Calculated properties

Q: What does PET-OMat-S (machine-learned potential) give for orthorhombic As3Ga2In2P in Pmm2?
A: The bulk modulus is 55 GPa.

Q: What does LDA give for the (001) surface of Ruddlesden-Popper Ba2PbO4 in I4/mmm (13.3 Å film)?
A: The electron affinity is 2.26 eV.

Task: estimate the PBE+D3(BJ) result for the neutral aluminum vacancy (site 1 of 4) in trigonal Al4SSeTe2 in P3m1 (simulation box of 32 atoms) (remark: doubtful).
Answer: net spin moment of the cell 0.426 μB and largest spin moment on one atom 0.092 μB

Task: estimate the PBE+D3(BJ) result for an arsenic substitutional on sulfur (site 5 of 8) in trigonal MoS8Ti2W in P3m1 (substitution level 1/24).
Answer: lattice constant a 3.230 Å, lattice constant c 23.55 Å, mean distance from the doped site to its 3 nearest neighbours 2.553 Å and change in volume per atom -0.225 %

Q: What does PBE give for ZrTaC2 in R-3m?
A: The density of states within about 0.2 eV of the Fermi level is 0.279 states/eV per atom and the mean Fermi velocity is 7.403 10⁵ m/s.

Q: What does PBEsol give for tetragonal Br8CdLi2Na4 in I4/mmm?
A: The density is 3.687 g/cm³, the mean distance to the nearest neighbour is 2.835 Å, the lattice constant a is 8.172 Å, the lattice constant c is 11.57 Å, the mean distance from Na to its 6 nearest neighbours is 2.892 Å and the mean distance from Li to its 6 nearest neighbours is 2.891 Å.

Task: estimate the PET-OMat-S (machine-learned potential) result for diamond-cubic Ge in Fd-3m.
Answer: bulk modulus 56 GPa
As measured, it has a bulk modulus of 77.8 GPa.

Q: What does rev-vdW-DF2 give for a sheet of monoclinic BiSb5Te9 in Cm (2-layer slab)?
A: The electron affinity is 4.62 eV.

Q: What does r²SCAN give for cubic Rh3Ru in Pm-3m?
A: The energy of formation is 0.04 eV per atom.

Q: What does PBE give for an orthorhombic TaW(010) slab in Imma (4.6 Å thick layer)?
A: The work function is 4.53 eV.

Q: What does PBE give for the (11-20) surface of GaAs in P63/mmc (5.6 Å film)?
A: The surface energy is 0.38 J/m².
Experimentally, GaAs (F-43m) has a surface energy of 0.76 J/m² ((110) face, fracture surface energy).

Q: What does r²SCAN give for a fluorine substitutional on oxygen in orthorhombic NNaO2 in Imm2 (substitution level 1/16)?
A: The calculated widest gap near the Fermi level is 1.552 eV and the calculated gap between filled and empty levels is 1.552 eV.
Experimentally, undoped NNaO2 (Imm2) has an optical gap of 3.14 eV (293 K).

Task: estimate the PBEsol result for the (110) surface of half-Heusler TiPtGe in F-43m (10.5 Å film).
Answer: ionization potential 4.34 eV

Q: What does r²SCAN give for monoclinic ordered In0.25Ga0.75As in Cm?
A: The calculated widest gap near the Fermi level is 0.384 eV and the calculated gap between filled and empty levels is 0.384 eV.
As measured, In0.25Ga0.75As (alloy, F-43m) has a band gap of 1.18 eV (film, strained on GaAs, optical measurement).

Q: What does HSE06@PBE give for tetragonal ordered AlAs0.5P0.5 in P-4m2?
A: The calculated band gap is 1.90 eV.

Q: What does HSEsol give for a mercury substitutional on aluminum in orthorhombic AlN3Sc2 in Immm (biaxially strained by -1.5% in the (001) plane ({110} in cubic notation), substituted fraction 1/5) (remark: doubtful)?
A: The calculated widest gap near the Fermi level is 0.611 eV and the net spin moment of the cell is 0.997 μB.